## interstitial O near the interface of Al2O3 on cation-terminated In0.5Ga0.5As(001), 9.0 Å into the In0.5Ga0.5As from interface 2, the lower cation-terminated (001) face of In0.5Ga0.5As against Al2O3, bonded to 1 As + 1 Ga at charge 0, bonded to 2 Ga + 2 In at charge -2
TASK results
remark: one site in one model; one charge is only metastable; its depth differs with its charge; the same calculation in HSE06 missed its lab check
0/-2 CTL relative to the In₀.₅Ga₀.₅As VBM: 1.01 eV